First-principles data

| formula | symmetry | case | functional | result |
|---|---|---|---|---|
| Hf2TiIn | I4/mmm | - | r2SCAN | bandgap calculated with spin–orbit coupling (SOC) 0.00 eV |
| Y₂RhGeSi | C2/m, #12 | - | r2SCAN | N(E_F) 0.41 per eV per atom |
| Hf₃Pt₃Zn₂ | P6₃/mcm, #193 | - | r2SCAN | reflectance (λ = 450 nm) 53 %; reflectance (λ = 550 nm) 56 %; reflectance (λ = 633 nm) 57 %; reflectance (λ = 650 nm) 58 % |
| Ti₂NbC | C2/m, #12 | - | r2SCAN | per-atom electron population of the occupied Ti(3d) states 2.8; centroid of the occupied Ti 3d PDOS (E_F = 0) -2.20 eV; per-atom electron population of the occupied Nb(4d) states 4.4; centroid of the occupied Nb 4d PDOS (E_F = 0) -1.47 eV; per-atom electron population of the occupied C(2p) states 3.3; centroid of the occupied C 2p PDOS (E_F = 0) -3.51 eV |
| Fr₂KAt₃ | P-3m1, #164 | - | r2SCAN+rVV10 | per-atom electron population of the occupied K(3p) states 6.0; occupied K 3p band center relative to the valence band maximum -12.64 eV; per-atom electron population of the occupied At(6p) states 5.7; occupied At 6p band center relative to the valence band maximum -0.45 eV |
| Ti₃Ir₂Pd | P4/mmm, #123 | - | r2SCAN | per-atom electron population of the occupied Ti(3d) states 2.8; centroid of the occupied Ti 3d PDOS (E_F = 0) -2.53 eV; per-atom electron population of the occupied Ir(5d) states 7.9; centroid of the occupied Ir 5d PDOS (E_F = 0) -3.75 eV; per-atom electron population of the occupied Pd(4d) states 9.3; centroid of the occupied Pd 4d PDOS (E_F = 0) -3.79 eV |
| Ca2Pb3(AsO4)3Cl | P63/m | - | r2SCAN | r2SCAN band gap before spin-orbit correction 4.00 eV |
| Sr₂EuCu₂NbO₈ | I4/mcm, #140 | - | r2SCAN+U | per-atom electron population of the occupied Nb(4d) states 2.5; occupied Nb 4d band center relative to the valence band maximum -4.54 eV; per-atom electron population of the occupied O(2p) states 5.1; occupied O 2p band center relative to the valence band maximum -2.86 eV |
| GeVO₄ | I-4, #82 | - | r2SCAN+U | per-atom electron population of the occupied O(2p) states 4.9; occupied O 2p band center relative to the valence band maximum -4.51 eV |
| Hg₂(HF₂)F₃ | Cmcm, #63 | - | r2SCAN | average Bader volume of Hg 19.5 Å^3; average Bader volume of H 0.9 Å^3; average Bader volume of F 16.2 Å^3 |
| MnNiRuZn | P4mm, #99 | recoil-free γ-ray resonance absorption by ruthenium-99 | r2SCAN | Ru Mössbauer isomer shift with respect to ruthenium metal -0.25 mm/s; Ru Mössbauer quadrupole coupling constant e²qQ -0.19 mm/s; V_zz at the Ru nucleus -2.39 ×10²¹ V/m²; η of the EFG at Ru 0.00 |
| HfFe₆Zn₆ | Immm, #71 | - | r2SCAN | calculated electronic band gap 0.00 eV |
| C₄H₁₂Br₄PtS₂ | P2₁/c, #14 | - | r2SCAN+rVV10 | per-atom electron population of the occupied Pt(5d) states 8.3; occupied Pt 5d band center relative to the valence band maximum -3.33 eV; per-atom electron population of the occupied C(2p) states 3.4; per-atom electron population of the occupied H(1s) states 0.6; occupied H 1s band center relative to the valence band maximum -4.94 eV; per-atom electron population of the occupied S(3p) states 3.9 |
| YBi(AsO₄)₂ | I-4m2, #119 | - | r2SCAN shifted to the HSE06 gap with spin–orbit coupling | photon energy at which the direct absorption coefficient reaches 1 μm⁻¹ 4.23 eV; calculated absorption onset relative to the band gap 0.07 eV; photon energy at which the direct absorption coefficient reaches 10 μm⁻¹ 4.56 eV; absorption coefficient at 589 nm from direct transitions 0.00 per μm; limiting efficiency of a 0.5-micrometre-thick solar cell based on the direct absorption spectrum 0.0 % |
| MgMnTaO₆ | P4₂nm, #102 | - | r2SCAN+U | net spin moment 0.22 μB/atom |
| Nb₄SnB₃ | P6₃/mmc, #194 | - | r2SCAN | compression modulus 194 GPa |
| Ti₄C₂AsTe | P-6m2, #187 | - | r2SCAN | G 104 GPa; Young's modulus of elasticity 257 GPa; ν 0.24; density 6.12 g/cc; B 164 GPa; universal anisotropy index A^U 0.21 |
| AgPuF6 | R-3 | - | r2SCAN+U | saturation magnetization 0.24 T |
| SrPuO₄ | C2/m, #12 | - | r2SCAN | net spin moment 0.33 μB/atom |
| SnNb2Te4 | P21/c | - | r2SCAN+rVV10 | volume 28.0 Å³ per atom |
| Sr₄Mg₃F₁₄ | P-62m, #189 | - | r2SCAN | compression modulus 79 GPa |
| NaAlSn2F8 | P-1 | - | r2SCAN | calculated smallest valence-to-conduction band separation at the same k-point 4.67 eV; bandgap calculated with spin–orbit coupling (SOC) 4.61 eV |
| FePt12Al3 | P4/mmm | - | r2SCAN | average Bader volume of Fe 9.5 Å^3; average Bader volume of Pt 17.5 Å^3; average Bader volume of Al 5.1 Å^3 |
| ScNbO4 | Pnc2 | - | r2SCAN | per-atom electron population of the occupied Sc(3d) states 1.1; occupied Sc 3d band center relative to the valence band maximum -2.57 eV; per-atom electron population of the occupied Nb(4d) states 2.5; occupied Nb 4d band center relative to the valence band maximum -3.55 eV; per-atom electron population of the occupied O(2p) states 4.9; occupied O 2p band center relative to the valence band maximum -2.11 eV |